Simulation summary

HSE06 on r²SCAN geometries predicts that a Ga atom (bonded to 5 O; 3.39 Å from the defect) at an O vacancy with one H 3.5 Å away (charge -1; as H on metal; the missing O was bonded to 1 In and 2 Ga; the metals nearest to the vacant site are In at 1.5 Å, Ga at 1.7 Å, In at 2.6 Å, Ga at 2.9 Å and Ga at 3.2 Å) in amorphous oxide with a metal composition of In:Ga:Zn = 1:2:1 (remark: such values missed their lab check; a learned potential made the glass; metals trap two of the electrons, and in HSE06 such forms are almost never as stable as charge +1) has a ⁷¹Ga quadrupole coupling C_Q (eQV_zz/h) of 16.9 MHz.